crystal, system, functional, remark, result
an isolated pair of neutral Fe and Tc atoms, "lowest electronic state found, relative to the separate atoms", scalar-relativistic Hartree-Fock, not checked against measurements, pair interaction energy at an interatomic distance of 2 Å 3.621 eV
isolated neutral Co–Y diatomic system, "lowest-lying state found, measured from the free-atom dissociation limit", scalar-relativistic r²SCAN, not checked against measurements, pair interaction energy at an interatomic distance of 0.25 Å 10703.8 eV; pair interaction energy at an interatomic distance of 0.3 Å 7015.2 eV; pair interaction energy at an interatomic distance of 0.35 Å 4656.3 eV; pair interaction energy at an interatomic distance of 0.4 Å 3235.8 eV; pair interaction energy at an interatomic distance of 0.45 Å 2321.2 eV; pair interaction energy at an interatomic distance of 0.5 Å 1691.8 eV
an isolated pair of neutral H and Co atoms, "lowest electronic state found, relative to the separate atoms", scalar-relativistic LDA, not checked against measurements, pair interaction energy at an interatomic distance of 0.05 Å 5397.8 eV; pair interaction energy at an interatomic distance of 0.07 Å 3411.8 eV; pair interaction energy at an interatomic distance of 0.1 Å 2017.1 eV; pair interaction energy at an interatomic distance of 0.125 Å 1421.7 eV; pair interaction energy at an interatomic distance of 0.15 Å 1052.7 eV; pair interaction energy at an interatomic distance of 0.2 Å 626.8 eV
an isolated pair of neutral Si and Zn atoms, "lowest electronic state found, relative to the separate atoms", scalar-relativistic Hartree-Fock, not checked against measurements, pair interaction energy at an interatomic distance of 0.2 Å 8020.4 eV; pair interaction energy at an interatomic distance of 0.25 Å 5040.5 eV; pair interaction energy at an interatomic distance of 0.3 Å 3296.9 eV; pair interaction energy at an interatomic distance of 0.35 Å 2231.3 eV; pair interaction energy at an interatomic distance of 0.4 Å 1548.6 eV; pair interaction energy at an interatomic distance of 0.45 Å 1109.7 eV
an isolated pair of neutral O and Zr atoms, "lowest electronic state found, relative to the separate atoms", scalar-relativistic CCSD(T), not checked against measurements, pair interaction energy at an interatomic distance of 1.4 Å -3.899 eV; pair interaction energy at an interatomic distance of 1.5 Å -6.302 eV
isolated neutral Fe–Sb diatomic system, "lowest-lying state found, measured from the free-atom dissociation limit", scalar-relativistic LDA, not checked against measurements, pair interaction energy at an interatomic distance of 0.7 Å 625.4 eV; pair interaction energy at an interatomic distance of 0.8 Å 384.1 eV; pair interaction energy at an interatomic distance of 0.9 Å 244.3 eV; pair interaction energy at an interatomic distance of 1 Å 156.6 eV; pair interaction energy at an interatomic distance of 1.1 Å 98.87 eV; pair interaction energy at an interatomic distance of 1.2 Å 61.99 eV
isolated neutral Ag–Ta diatomic system, "lowest-lying state found, measured from the free-atom dissociation limit", scalar-relativistic r²SCAN, "not checked against measurements; lacks spin-orbit coupling, which matters here", pair interaction energy at an interatomic distance of 1.1 Å 151.2 eV; pair interaction energy at an interatomic distance of 1.2 Å 95.62 eV; pair interaction energy at an interatomic distance of 1.3 Å 60.70 eV; pair interaction energy at an interatomic distance of 1.4 Å 38.61 eV; pair interaction energy at an interatomic distance of 1.5 Å 24.50 eV; pair interaction energy at an interatomic distance of 1.6 Å 15.40 eV
isolated neutral Cl–Zn diatomic system, "lowest-lying state found, measured from the free-atom dissociation limit", scalar-relativistic Hartree-Fock, not checked against measurements, pair interaction energy at an interatomic distance of 0.5 Å 992.2 eV; pair interaction energy at an interatomic distance of 0.6 Å 544.5 eV; pair interaction energy at an interatomic distance of 0.7 Å 302.4 eV; pair interaction energy at an interatomic distance of 0.8 Å 178.2 eV; pair interaction energy at an interatomic distance of 0.9 Å 111.2 eV; pair interaction energy at an interatomic distance of 1 Å 72.09 eV
isolated neutral Ti–Hg diatomic system, "lowest-lying state found, measured from the free-atom dissociation limit", scalar-relativistic CCSD(T), not checked against measurements, pair interaction energy at an interatomic distance of 1.1 Å 112.5 eV; pair interaction energy at an interatomic distance of 1.2 Å 74.70 eV; pair interaction energy at an interatomic distance of 1.3 Å 50.52 eV; pair interaction energy at an interatomic distance of 1.4 Å 34.83 eV; pair interaction energy at an interatomic distance of 1.5 Å 24.28 eV; pair interaction energy at an interatomic distance of 1.6 Å 16.83 eV
isolated neutral Te–Ba diatomic system, "lowest-lying state found, measured from the free-atom dissociation limit", scalar-relativistic MP2, not checked against measurements, pair interaction energy at an interatomic distance of 1.6 Å 40.07 eV; pair interaction energy at an interatomic distance of 1.8 Å 19.41 eV; pair interaction energy at an interatomic distance of 2 Å 8.237 eV; pair interaction energy at an interatomic distance of 2.2 Å 1.993 eV; pair interaction energy at an interatomic distance of 2.4 Å -1.213 eV; pair interaction energy at an interatomic distance of 2.6 Å -2.704 eV
an isolated pair of neutral Ni and In atoms, "lowest electronic state found, relative to the separate atoms", scalar-relativistic Hartree-Fock, not checked against measurements, pair interaction energy at an interatomic distance of 1.3 Å 43.75 eV; pair interaction energy at an interatomic distance of 1.4 Å 29.10 eV; pair interaction energy at an interatomic distance of 1.5 Å 19.69 eV; pair interaction energy at an interatomic distance of 1.6 Å 13.36 eV; pair interaction energy at an interatomic distance of 1.8 Å 6.435 eV; pair interaction energy at an interatomic distance of 2 Å 3.300 eV
isolated neutral Ga–As diatomic system, "lowest-lying state found, measured from the free-atom dissociation limit", scalar-relativistic PBE0, not checked against measurements, pair interaction energy at an interatomic distance of 0.25 Å 10391.1 eV; pair interaction energy at an interatomic distance of 0.3 Å 6843.2 eV; pair interaction energy at an interatomic distance of 0.35 Å 4509.6 eV; pair interaction energy at an interatomic distance of 0.4 Å 3098.0 eV; pair interaction energy at an interatomic distance of 0.45 Å 2220.5 eV; pair interaction energy at an interatomic distance of 0.5 Å 1621.0 eV
isolated neutral Rb–La diatomic system, "lowest-lying state found, measured from the free-atom dissociation limit", scalar-relativistic LDA, not checked against measurements, pair interaction energy at an interatomic distance of 2.4 Å 1.086 eV; pair interaction energy at an interatomic distance of 2.6 Å 0.158 eV; pair interaction energy at an interatomic distance of 2.8 Å -0.284 eV; pair interaction energy at an interatomic distance of 3 Å -0.516 eV; pair interaction energy at an interatomic distance of 3.25 Å -0.665 eV
isolated neutral Au–Hg diatomic system, "lowest-lying state found, measured from the free-atom dissociation limit", scalar-relativistic MP2, "not checked against measurements; less sure, as one determinant describes the pair poorly", pair interaction energy at an interatomic distance of 1.2 Å 161.2 eV
isolated neutral Ne–Lu diatomic system, "lowest-lying state found, measured from the free-atom dissociation limit", scalar-relativistic Hartree-Fock, not checked against measurements, pair interaction energy at an interatomic distance of 0.6 Å 565.3 eV; pair interaction energy at an interatomic distance of 0.7 Å 319.3 eV; pair interaction energy at an interatomic distance of 0.8 Å 189.4 eV; pair interaction energy at an interatomic distance of 0.9 Å 118.3 eV; pair interaction energy at an interatomic distance of 1 Å 76.92 eV; pair interaction energy at an interatomic distance of 1.1 Å 51.16 eV
isolated neutral P–Cl diatomic system, "lowest-lying state found, measured from the free-atom dissociation limit", scalar-relativistic PBE0, not checked against measurements, pair interaction energy at an interatomic distance of 0.15 Å 9223.1 eV; pair interaction energy at an interatomic distance of 0.2 Å 5320.2 eV; pair interaction energy at an interatomic distance of 0.25 Å 3344.6 eV; pair interaction energy at an interatomic distance of 0.3 Å 2270.4 eV; pair interaction energy at an interatomic distance of 0.35 Å 1650.2 eV; pair interaction energy at an interatomic distance of 0.4 Å 1201.1 eV
isolated neutral Ga–Mo diatomic system, "lowest-lying state found, measured from the free-atom dissociation limit", scalar-relativistic Hartree-Fock, not checked against measurements, pair interaction energy at an interatomic distance of 1.3 Å 43.86 eV; pair interaction energy at an interatomic distance of 1.4 Å 29.69 eV; pair interaction energy at an interatomic distance of 1.5 Å 20.17 eV; pair interaction energy at an interatomic distance of 1.6 Å 13.89 eV; pair interaction energy at an interatomic distance of 1.8 Å 6.680 eV; pair interaction energy at an interatomic distance of 2 Å 3.079 eV
isolated neutral Sn–Tl diatomic system, "lowest-lying state found, measured from the free-atom dissociation limit", scalar-relativistic Hartree-Fock, not checked against measurements, pair interaction energy at an interatomic distance of 0.4 Å 8787.4 eV; pair interaction energy at an interatomic distance of 0.45 Å 6155.3 eV; pair interaction energy at an interatomic distance of 0.5 Å 4468.4 eV; pair interaction energy at an interatomic distance of 0.6 Å 2524.6 eV; pair interaction energy at an interatomic distance of 0.7 Å 1470.2 eV; pair interaction energy at an interatomic distance of 0.8 Å 882.4 eV
an isolated pair of neutral Mg and Cl atoms, "lowest electronic state found, relative to the separate atoms", scalar-relativistic PBE0, not checked against measurements, pair interaction energy at an interatomic distance of 0.125 Å 10366.2 eV; pair interaction energy at an interatomic distance of 0.15 Å 7611.7 eV; pair interaction energy at an interatomic distance of 0.2 Å 4439.6 eV; pair interaction energy at an interatomic distance of 0.25 Å 2788.9 eV; pair interaction energy at an interatomic distance of 0.3 Å 1870.6 eV; pair interaction energy at an interatomic distance of 0.35 Å 1330.1 eV
an isolated pair of neutral Ru and Os atoms, "lowest electronic state found, relative to the separate atoms", scalar-relativistic LDA, not checked against measurements, pair interaction energy at an interatomic distance of 0.4 Å 7561.6 eV; pair interaction energy at an interatomic distance of 0.45 Å 5244.2 eV; pair interaction energy at an interatomic distance of 0.5 Å 3703.7 eV; pair interaction energy at an interatomic distance of 0.6 Å 1991.4 eV; pair interaction energy at an interatomic distance of 0.7 Å 1138.3 eV; pair interaction energy at an interatomic distance of 0.8 Å 660.6 eV
isolated neutral Kr–Pb diatomic system, "lowest-lying state found, measured from the free-atom dissociation limit", scalar-relativistic Hartree-Fock, not checked against measurements, pair interaction energy at an interatomic distance of 0.8 Å 690.2 eV; pair interaction energy at an interatomic distance of 0.9 Å 429.8 eV; pair interaction energy at an interatomic distance of 1 Å 274.2 eV
an isolated pair of neutral K and Te atoms, "lowest electronic state found, relative to the separate atoms", scalar-relativistic ωB97M-V, not checked against measurements, pair interaction energy at an interatomic distance of 2 Å 3.870 eV; pair interaction energy at an interatomic distance of 2.2 Å 0.886 eV; pair interaction energy at an interatomic distance of 2.4 Å -0.730 eV; pair interaction energy at an interatomic distance of 2.6 Å -1.553 eV
isolated neutral F–Ti diatomic system, "lowest-lying state found, measured from the free-atom dissociation limit", scalar-relativistic CCSD(T), not checked against measurements, pair interaction energy at an interatomic distance of 1.5 Å -4.110 eV
isolated neutral Ne–Ti diatomic system, "lowest-lying state found, measured from the free-atom dissociation limit", scalar-relativistic LDA, not checked against measurements, pair interaction energy at an interatomic distance of 2.6 Å -0.034 eV; pair interaction energy at an interatomic distance of 2.8 Å -0.042 eV